First-principles data

transition state of the gas-phase ligand exchange Nb(N(CH3)2)5 + Si2H6 → NbH(N(CH3)2)4 + CH3N(CH3)SiH2SiH3, on the singlet surface; ωB97X-D3(BJ); breaking Nb–N bond length 2.20 Å; Nb-N Mayer bond order (breaking bond) 0.50; breaking Si–H bond length 1.51 Å; Si-H Mayer bond order (breaking bond) 0.68; forming Nb–H bond length 2.06 Å; BO_Mayer(Nb–H) of the forming bond 0.23